Computed values

Compound; Space group; System; Method; Calculated minimum direct energy gap [eV]
orthorhombic SnCu2S2Te; Imm2; at 12 GPa; LDA; 0.219
monoclinic Zn3MgTeSe3; Pm; on the lattice of CdZn3TeSe3; HSE06; 2.039
trigonal W2GaAlY2O12; P-3; -; r2SCAN+D3(BJ)-ATM; 3.824
trigonal SnZr2S2Se4; P3m1; -; GW (G0W0@HSE06); 2.010
monoclinic Mg5S3Se2; Cm; +2.4% biaxial strain in the (001) plane, other dimensions held; DD-PBE0; 4.373
CdPb3S3Se; Pmmm; -; evGW0@r2SCAN; 0.681
M'-lutetium tantalate; P2/c; -2.4% biaxial strain in the (100) plane; DD-RSH-CAM; 7.085
orthorhombic CsCN (cesium cyanide); Pmmn; -; revPBE0; 7.733